First-principles data

1. hexagonal Cu₂La in #191, (11-20) in-plane biaxial strain of -1%: DFT (PBEsol) strain normal to the (11-20) plane 1.039 %
2. tetragonal AgNa₂KO₂ in #107: DFT (PBEsol) shear modulus (Hill average) 7.33 GPa, Young's modulus (Hill average) 20.74 GPa, elastic constant C11 70.41 GPa, elastic constant C12 13.35 GPa, elastic constant C13 33.97 GPa
3. trigonal IrMo in #164: DFT (r2SCAN) formation energy 0.12 eV per atom
4. MnS in P63/mmc, -3.6% uniaxial strain along [0001], other dimensions held: PET-OMat-S (machine-learned potential) energy relative to the unstrained cell 7.093 meV/atom, uniaxial stress, positive in tension -5.245 GPa
5. rhombohedral GeBiSbTe₄ in #160, +0.8% axial strain in the [1-100] direction: rev-vdW-DF2 energy relative to the unstrained cell 0.254 meV/atom, uniaxial stress, positive in tension 0.383 GPa
6. wurtzite CdS in P63mc, -1.2% uniaxial strain along [0001]: HSE06@PBE calculated smallest direct gap 2.172 eV [experiment: unstrained CdS (P63mc): band gap 2.4 eV (bulk)]
7. monoclinic Ga₂InP₃ in #8: DFT (LDA) calculated smallest direct gap 0.970 eV
8. MoNbS₃Se, ultrathin sheet, isotropic in-plane strain of +0.5%: GFN1-xTB (tight binding) density of states within about 0.2 eV of the Fermi level 0.866 states/eV per atom, energy relative to the unstrained cell 0.685 meV/atom, mean in-plane stress, positive in tension 0.402 N/m